First-principles data

formula & system & theory & remark & log10 of the uptake rate on Ru(0001) over that on HfO2 (150 °C) & log10 of the uptake rate on Ru(0001) over that on HfO2 (250 °C) & log10 of the uptake rate on Ru(0001) over that on HfO2 (350 °C) \\
\hline
clean ruthenium (0001) versus OH-terminated amorphous HfO$_2$ (6.7 OH/nm²) & initial uptake of tetrakis(dimethylamido)titanium with no inhibitor, precursor partial pressure 10 Pa & transition-state theory on r2SCAN+rVV10 (no better than guessing on published processes) & this method missed its lab check on sticking probabilities; first steps on ideal surfaces, not a film's selectivity; one patch of a glass that a learned potential made; this approach missed its lab check on selectivity; uptake on Ru(0001) may be too high & 0.0 & 0.0 & 0.0 \\